{"compound": "hexagonal ordered Si0.5Ge0.5", "space_group": "P6_3/mmc", "method": "PET-OMat-S (machine-learned potential)", "remark": "doubtful: it relaxed to a cell whose proportions differ from the given one's by over 8%", "mean atomic volume [Å³ per atom]": 18.4}
{"compound": "CsPbBr2I", "space_group": "Amm2", "system": "-1.5% uniaxial strain along [100]", "method": "PET-OMAD-S+D3(BJ) (machine-learned potential)", "energy relative to the unstrained structure [meV/atom]": 1.159, "uniaxial stress (tension positive) [GPa]": -0.595}
{"compound": "Fe3Co3Ni4", "space_group": "P4mm", "system": "+2% uniaxial strain along [001], other dimensions held", "method": "PBE", "electronic density of states near the Fermi level (within about 0.2 eV) [states/eV per atom]": 0.830, "degree of spin polarisation around E_F [%]": -59.37, "largest local spin magnetic moment μ_spin [Bohr magnetons]": 2.674, "energy relative to the unstrained structure [meV/atom]": 3.740, "uniaxial stress (tension positive) [GPa]": 5.518}
{"compound": "Si3Ge5", "space_group": "P-43m", "method": "PET-OMat-S (machine-learned potential)", "lowest zone-centre optic mode frequency (negative when imaginary) [1/cm]": 89.06}
{"compound": "TiCl2", "space_group": "Fm-3m", "method": "PBEsol", "G_Hill [GPa]": 33.64, "VRH Young's modulus [GPa]": 86.33, "largest local spin magnetic moment μ_spin [Bohr magnetons]": 1.606, "ν_VRH": 0.283, "longitudinal acoustic velocity (polycrystalline average) [km s⁻¹]": 5.686, "shear sound speed (polycrystalline) [km s⁻¹]": 3.127}
{"compound": "rhombohedral Al4CoPd", "space_group": "R-3m", "system": "P = 10 GPa", "method": "PBEsol", "computed E_gap [eV]": 0.00}
{"compound": "monoclinic Bi3SbSe3Te3", "space_group": "Pm", "method": "PBE+rVV10L", "hole effective mass m_h* harmonically averaged over directions [m₀]": 0.102}
{"compound": "Mg3FeTe4", "space_group": "P-4m2", "system": "+2.4% biaxial strain in the (110) plane", "method": "LDA", "remark": "doubtful", "electronic density of states near the Fermi level (within about 0.4 eV) [states/eV per atom]": 0.415}